First-principles data

Within optB88-vdW//r2SCAN+rVV10, the reaction PhPO3H2 → C6H6O3P* + H* (by O-H scission; PhPO3H2 = phenylphosphonic acid) on bare molybdenum(110) (supercell area of 1.12 nm²) (remark: not checked against measurements) is found to have a reaction energy from the separated reactants to the adsorbed products of -5.36 eV. Within r2SCAN+rVV10//rev-vdW-DF2, the splitting of adsorbed SiHCl2 into adsorbed SiCl2 and one hydrogen adatom on the silicon-terminated (10-11) plane of hexagonal MoSi2 (remark: not checked against measurements) is found to have a ΔE_rxn (species adsorbed separately) of -0.87 eV. the reaction CHCHC(O)CHC* + O* → CCHC(O)CHC* + OH* on the Ru(0001) surface was studied in RPBE//rev-vdW-DF2 (remark: not checked against measurements), where its ΔE_rxn (species adsorbed separately) equals 0.40 eV. Within r2SCAN+rVV10, the reaction [C2H3O2]* + Ru(dmbd)(CO)3 → [C2H3O2]Ru(dmbd)(CO)2* + CO (Ru(dmbd)(CO)3 = tricarbonyl(2,3-dimethylbutadiene)ruthenium) at a full inhibitor layer of acetic acid (bound by AcOH + NH2* → C2H3O2* + NH3; 4.3 per nm²), less one molecule per cell, on amorphous Si3N4 with 4.3×10¹⁴ cm⁻² NH2 and 4.3×10¹⁴ cm⁻² NH (supercell area of 1.16 nm²) (remark: not checked against measurements; its edge-sharing tetrahedra may be unusually reactive; one patch of a glass that a learned potential made; the slab has a lower form) is found to have a reaction energy from the separated reactants to the adsorbed products of 0.66 eV and an E(separated products) − E(separated reactants) of 0.91 eV.